Calculated properties

We ran r2SCAN on Cs3MnF5 (#127) and found that its magnetic moment is 0.56 μB per atom.

When BeCdZnS3 (#156) is calculated with PBE, the elastic constant C13 is 42.31 GPa, the elastic constant C33 is 147.5 GPa, the elastic constant C44 is 24.71 GPa, the Poisson's ratio (Hill average) is 0.316, the longitudinal speed of sound in a polycrystal is 5.150 km/s and the transverse speed of sound in a polycrystal is 2.674 km/s.

We ran PBE on LiAg7 (#225) and found that its volume is 17.5 Å³ per atom.

We ran SevenNet-l3i5 (machine-learned potential) on ordered In0.75Ga0.25AlO3 (#146) and found that its formation energy is -2.26 eV per atom.